Calculated properties

hexagonal MoTe2, rhenium incorporated on the molybdenum sublattice; r2SCAN+rVV10 with HSE06 band edges; zero-phonon line for hole capture in charge state 0: 0.89 eV; structural relaxation energy after a defect of charge 0 captures a hole: 0.22 eV; average vibrational quantum for hole capture by a center of charge 0: 14 meV; lower bound on the Huang–Rhys factor S for hole capture in charge state 0: 15.1; classical hole capture barrier (q = 0): 0.52 eV; photoluminescence peak energy for radiative recombination of a valence-band hole with the defect in charge state 0: 0.67 eV
Na2PtH6 [Fm-3m], interstitial Li; r2SCAN with HSE06 band edges; zero-phonon line for hole capture in charge state 0: 4.39 eV; structural relaxation energy after a defect of charge 0 captures a hole: 0.48 eV; average vibrational quantum for hole capture by a center of charge 0: 152 meV; lower bound on the Huang–Rhys factor S for hole capture in charge state 0: 3.2; classical hole capture barrier (q = 0): 7.92 eV; photoluminescence peak energy for radiative recombination of a valence-band hole with the defect in charge state 0: 3.91 eV